Simulation summary

RPBE + harmonic transition-state theory on rescaled rev-vdW-DF2 geometries and vibrations gives inward diffusion of Si at the Al-terminated θ-CuAl2(001) surface (1.4 Si atoms/nm², from its most stable site on the surface to that 2.15 to 5 Å deep) (remark: not checked against measurements; rough, as the saddle is mainly a motion of other atoms; the saddle leads to a state with a displaced host atom) a log10 of the rate constant in s⁻¹ (200 °C) of -7.9, a log10 of the rate constant in s⁻¹ (300 °C) of -4.3 and a log10 of the rate constant in s⁻¹ (400 °C) of -1.8.

transition-state theory on r2SCAN+rVV10 predicts that the reaction Ge-Se + CH3OH → Ge-OCH3 + H-Se of one molecule with one Ge-Se bond in a-GeSe (at one 2.58 Å bond picked as typical, with the attacked Ge bonded to 2 Se and 1 Ge, and the leaving Se to 3 Ge at angles of 92° and 93° to the bond) (remark: not checked against measurements; a learned potential made the glass; other bonds change too; may be several orders of magnitude too high; no tunnelling or back reaction) has a log10 of the rate constant in s⁻¹ (once the molecule is beside the bond, 25 °C) of -18.5.

rev-vdW-DF2 + harmonic transition-state theory predicts that inward diffusion of F at the Si-terminated PtSi(011) surface (axes b < a < c, 1.3 F atoms/nm², from its most stable site on the surface to that up to 2.37 Å deep) (remark: not checked against measurements; the saddle leads to a state with a displaced host atom) has a log10 of the rate constant in s⁻¹ (200 °C) of -33.6, a log10 of the rate constant in s⁻¹ (300 °C) of -25.6 and a log10 of the rate constant in s⁻¹ (400 °C) of -19.9.

RPBE + harmonic transition-state theory on rescaled rev-vdW-DF2 geometries and vibrations gives N diffusing outward at the Mo(111) surface (adsorbate density 9.7 N nm⁻² (5/cell), subsurface-to-surface path of the weakest-bound atom between its lowest-energy sites, initial depth up to 2.15 Å, remaining adsorbates on the surface) (remark: not checked against measurements; the layer reconstructs the surface, and other reconstructions may be lower; metastable, as a structure with one of the layer's atoms under the surface lies lower; a whole plane shifted sideways, so it may depend on the slab's size; rough, as the saddle is mainly a motion of other atoms; the saddle leads to a state with another adatom moved) a log10 of the rate constant in s⁻¹ (200 °C) of 1.1, a log10 of the rate constant in s⁻¹ (300 °C) of 3.2 and a log10 of the rate constant in s⁻¹ (400 °C) of 4.7.

RPBE + harmonic transition-state theory on rescaled rev-vdW-DF2 geometries and vibrations gives migration of the P atom deeper into tetragonal WSi₂ at its Si-terminated (112) surface (P coverage 1.2 atoms/nm², from the most stable surface site to the most stable subsurface site up to 2.15 Å deep) (remark: not checked against measurements; rough, as the saddle is mainly a motion of other atoms; the saddle leads to a state with a displaced host atom) a log10 of the rate constant in s⁻¹ (200 °C) of -37.4, a log10 of the rate constant in s⁻¹ (300 °C) of -28.7 and a log10 of the rate constant in s⁻¹ (400 °C) of -22.5.

RPBE + harmonic transition-state theory on rescaled rev-vdW-DF2 geometries and vibrations predicts that inward diffusion of N at the Mo/Si-terminated tetragonal MoSi₂(110) surface (most weakly bound atom of a 9.3 atoms/nm² N adlayer (5 per cell), the rest remaining adsorbed, from its most stable subsurface site within 2.15 Å of the surface to its most stable site at a depth of 2.15–4.3 Å) (remark: not checked against measurements; the layer reconstructs the surface, and other reconstructions may be lower; a whole plane shifted sideways, so it may depend on the slab's size) has a log10 of the rate constant in s⁻¹ (200 °C) of -23.7, a log10 of the rate constant in s⁻¹ (300 °C) of -17.3 and a log10 of the rate constant in s⁻¹ (400 °C) of -12.8.

RPBE + harmonic transition-state theory on rescaled rev-vdW-DF2 geometries and vibrations gives inward diffusion of Si at the Al-terminated Al3Ti(110) surface (1.4 Si atoms/nm², from its most stable site on the surface to that up to 2.15 Å deep) (remark: not checked against measurements; metastable, as a structure with a displaced host atom lies lower; a lower minimum on the outer side makes the barrier from there higher; the saddle leads to a state with a displaced host atom) a log10 of the rate constant in s⁻¹ (200 °C) of -4.9, a log10 of the rate constant in s⁻¹ (300 °C) of -2.0 and a log10 of the rate constant in s⁻¹ (400 °C) of 0.2.

BEEF-vdW + harmonic transition-state theory on rescaled rev-vdW-DF2 geometries and vibrations gives O diffusing outward at the Ru(101̄1) surface (initial state: most stable site 2.15–4.3 Å deep, final state: most stable subsurface site down to 2.15 Å, moving atom: the most weakly adsorbed of 7 O per cell (10.6 nm⁻²), others remain adsorbed) (remark: not checked against measurements) a log10 of the rate constant in s⁻¹ (200 °C) of -1.1, a log10 of the rate constant in s⁻¹ (300 °C) of 1.4 and a log10 of the rate constant in s⁻¹ (400 °C) of 3.1.